Simulation summary

crystal & symmetry & system & theory & remark & result \\
\hline
InGaZnO4 (R3m) with B on 6.25% of the Zn sites (7.7×10²⁰ cm⁻³) & - & crystal with Ga and Zn in separate layers, periodic array of neutral dopants, at the undoped r2SCAN lattice, site symmetry m, no spin-orbit coupling & LAK on r²SCAN geometries & the same calculation in HSE06 missed its lab check; another form is close in energy, and other methods may prefer it & calculated energy gap change due to doping, between the band edges of host character -0.014 eV \\
the aqueous cleavage of the Sc-O bond of ScF2(H2O)-OSc(OH)2(H2O) (a cluster model of Sc2O3) by H3PO4 & - & 3 further explicit waters, etchant at 1 mol/L, a path on which the metal first binds the new group & B3LYP-D4/C-PCM & this method missed its lab check; the metal has fewer neighbors than in many solids, so may react far more easily than its film; the metal may hold too few waters; ωB97M-V's barriers on metals are below measured ones; forms with a further bridge, which can be much lower, were left out & Gibbs free energy increase at 25 °C between the two points that define the ωB97M-V barrier 37.6 kJ mol⁻¹ \\
otherwise H-terminated diamond (111) surface & - & reaction H(g) + NH2* → NH* + H2(g) (abstraction by a radical) at a surface C atom, a neighbouring C bears H, 0.88 nm² cell & HSE06-D3(BJ)//r²SCAN+rVV10 & not checked against measurements & ΔE_ads before reaction (negative if bound) 0.00 eV; energy of reaction between isolated reactants and isolated products -0.10 eV; reaction energy ΔE, separated reactants → adsorbed products (before desorption) -0.17 eV; desorption energy of the gas-phase product 0.07 eV \\
beta-trisilicon tetranitride & P63/m & interstitial O atom next to Hf substituting for Si, net spin 1 μB at charge -1 and 0 μB at charge -2, in a metastable form at charge -1 & HSE06 + one-dimensional multiphonon theory & one charge is never the lowest (negative U); from an extrapolated curve; other routes probably dominate; such values missed their lab check badly, and real capture can be far faster & direct NMP hole capture cross section, 300 K, charge state -2 2.6e-15 cm²; direct NMP hole capture cross section, 150 K, charge state -2 3.4e-15 cm²; direct NMP hole capture cross section, 450 K, charge state -2 3.1e-15 cm²; direct multiphonon hole capture coefficient at 300 K for the defect in charge state -2 3e-08 cm³/s; E_a of the hole-capture cross-section σ_p(T) around 300 K (initial charge state q = -2) 0.00 eV \\